DFT results

r2SCAN+U+rVV10 predicts that tetragonal Cs3MnCl5 (I4/mcm, no. 140) has a single-axis rms displacement u_rms (Cs, 0 K) of 0.051 angstrom, a single-axis rms displacement u_rms (Mn, 0 K) of 0.055 angstrom and a single-axis rms displacement u_rms (Cl, 0 K) of 0.072 angstrom.
r2SCAN+U predicts that cubic manganous fluoride (Pa-3, no. 205) has a single-axis rms displacement u_rms (Mn, 0 K) of 0.046 angstrom and a single-axis rms displacement u_rms (F, 0 K) of 0.065 angstrom.
DFT-r2SCAN predicts that rhombohedral CaMgSe2 (R-3m, no. 166) has a single-axis rms displacement u_rms (Ca, 0 K) of 0.051 angstrom, a single-axis rms displacement u_rms (Mg, 0 K) of 0.064 angstrom and a single-axis rms displacement u_rms (Se, 0 K) of 0.043 angstrom.
r2SCAN+rVV10 predicts that hexagonal LiBaAs (P-6m2, no. 187) has a single-axis rms displacement u_rms (Li, 0 K) of 0.088 angstrom, a single-axis rms displacement u_rms (Ba, 0 K) of 0.041 angstrom and a single-axis rms displacement u_rms (As, 0 K) of 0.047 angstrom.
r2SCAN+rVV10 predicts that orthorhombic Cs2LiVS4 (Fddd, no. 70) has a single-axis rms displacement u_rms (Cs, 0 K) of 0.053 angstrom, a single-axis rms displacement u_rms (Li, 0 K) of 0.093 angstrom, a single-axis rms displacement u_rms (V, 0 K) of 0.047 angstrom and a single-axis rms displacement u_rms (S, 0 K) of 0.063 angstrom.
DFT-r2SCAN predicts that hexagonal ScCuSi (P-62m, no. 189) has a single-axis rms displacement u_rms (Sc, 0 K) of 0.043 angstrom, a single-axis rms displacement u_rms (Cu, 0 K) of 0.044 angstrom and a single-axis rms displacement u_rms (Si, 0 K) of 0.047 angstrom.
r2SCAN+U gives orthorhombic lithium nickel phosphate (Cmcm, no. 63) a single-axis rms displacement u_rms (Li, 0 K) of 0.088 angstrom, a single-axis rms displacement u_rms (Ni, 0 K) of 0.039 angstrom, a single-axis rms displacement u_rms (P, 0 K) of 0.038 angstrom and a single-axis rms displacement u_rms (O, 0 K) of 0.054 angstrom.
r2SCAN+rVV10 gives orthorhombic tin(II) oxide (Pmn21, no. 31) a single-axis rms displacement u_rms (Sn, 0 K) of 0.041 angstrom and a single-axis rms displacement u_rms (O, 0 K) of 0.062 angstrom.
DFT-r2SCAN predicts that SrCu(OH)4·H2O (P2/c) has a single-axis rms displacement u_rms (Sr, 0 K) of 0.044 angstrom, a single-axis rms displacement u_rms (Cu, 0 K) of 0.046 angstrom, a single-axis rms displacement u_rms (O, 0 K) of 0.069 angstrom and a single-axis rms displacement u_rms (H, 0 K) of 0.148 angstrom.
DFT-r2SCAN predicts that hexagonal barium gallate (P63, no. 173) has a single-axis rms displacement u_rms (Ba, 0 K) of 0.039 angstrom, a single-axis rms displacement u_rms (Ga, 0 K) of 0.038 angstrom and a single-axis rms displacement u_rms (O, 0 K) of 0.063 angstrom.
r2SCAN+rVV10 predicts that monoclinic BiAlS3 (P21/c, no. 14) has a single-axis rms displacement u_rms (Bi, 0 K) of 0.037 angstrom, a single-axis rms displacement u_rms (Al, 0 K) of 0.054 angstrom and a single-axis rms displacement u_rms (S, 0 K) of 0.054 angstrom.
DFT-r2SCAN predicts that Gd2S3-type yttrium sesquioxide has a single-axis rms displacement u_rms (Y, 0 K) of 0.035 angstrom and a single-axis rms displacement u_rms (O, 0 K) of 0.057 angstrom.
DFT-r2SCAN predicts that rhombohedral octalithium plumbate (R-3, no. 148) has a single-axis rms displacement u_rms (Li, 0 K) of 0.083 angstrom, a single-axis rms displacement u_rms (Pb, 0 K) of 0.028 angstrom and a single-axis rms displacement u_rms (O, 0 K) of 0.058 angstrom.
DFT-r2SCAN gives orthorhombic LaMg2VN4 (Pmn21, no. 31) a single-axis rms displacement u_rms (La, 0 K) of 0.036 angstrom, a single-axis rms displacement u_rms (Mg, 0 K) of 0.052 angstrom, a single-axis rms displacement u_rms (V, 0 K) of 0.036 angstrom and a single-axis rms displacement u_rms (N, 0 K) of 0.057 angstrom.
DFT-r2SCAN predicts that trigonal SrPtSbO6 (P312, no. 149) has a single-axis rms displacement u_rms (Sr, 0 K) of 0.042 angstrom, a single-axis rms displacement u_rms (Pt, 0 K) of 0.028 angstrom, a single-axis rms displacement u_rms (Sb, 0 K) of 0.033 angstrom and a single-axis rms displacement u_rms (O, 0 K) of 0.058 angstrom.
DFT-r2SCAN gives monoclinic TiRhSn (Cm, no. 8) a single-axis rms displacement u_rms (Ti, 0 K) of 0.042 angstrom, a single-axis rms displacement u_rms (Rh, 0 K) of 0.035 angstrom and a single-axis rms displacement u_rms (Sn, 0 K) of 0.034 angstrom.